three-coordinate oxygen vacancy neighboring scandium in a 4 nm HfO2 film with a 3.45 nm SiO2 underlayer
functional: HSE06
binding energy: 0.912 eV